Calculated properties

Formula & Symmetry & Theory & Remark & Result \\
\hline
CrIn15Sb8P8 & C2 & r²SCAN+rVV10 & the magnetic order is undecided & largest atomic moment 3.06 μB; magnetisation 0.04 T; lead of parallel spins over the best other order 2 meV per magnetic atom \\
MnOCl & #11 & r²SCAN+rVV10 & - & shear modulus 24 GPa; Young's modulus 60 GPa \\